Simulation summary

Task: estimate the rigid-ion Morse (force field) result for red copper oxide (Cu2O) (No. 224) (+0.5% uniaxial strain along [001]).
Answer: lowest optical phonon at the zone centre (negative if imaginary) -33.50 cm⁻¹